{"formula": "LaBiO3", "sg": "R-3", "xc": "HSE06", "calculated least direct gap [eV]": 4.09, "calculated band gap with spin-orbit coupling [eV]": 3.93, "calculated least direct gap with spin-orbit coupling [eV]": 3.93}
{"formula": "SrAg2HgBr6", "sg": "No. 146", "xc": "HSE06", "calculated least direct gap [eV]": 2.13, "calculated band gap with spin-orbit coupling [eV]": 2.10, "calculated least direct gap with spin-orbit coupling [eV]": 2.10}
{"formula": "ordered Ba0.5Sr0.5H2", "sg": "No. 123", "xc": "r2SCAN", "calculated least direct gap [eV]": 1.45}
{"formula": "K2CaCu6O2(AsO4)4", "sg": "C2", "xc": "HSE06", "calculated least direct gap [eV]": 3.54}